DFT results

[r2SCAN+SOC] hexagonal CuSrP (space group P-6m2, hexagonal), La dopant on a Sr site, 1 of 8 replaced: density of states within about 0.4 eV of the Fermi level = 0.271 states/eV per atom